At the r²SCAN+rVV10 level, BaPdSc$_{2}$Se$_{6}$ in C2/m shows a magnetic moment of 0.00 μ_B/atom.

According to DFT-HSE06, IrSiP in Pmn2$_{1}$ has a calculated E$_{g}$ (direct) of 1.14 eV.

At the DFT-r2SCAN level, Zr4C3N in P63/mmc shows an average volume per atom of 13.0 Å3/atom.

At the r²SCAN+D4 level, UXeF9 in P-1 shows an average volume per atom of 15.9 Å3/atom.